Calculations on La4Y3ScO12 (space group P-1) with r²SCAN (remark: doubtful: it includes the strain energy of another functional's geometry) yield a mixing enthalpy with respect to Pnma LaScO₃ and Pnma LaYO₃ of 10.82 meV atom⁻¹.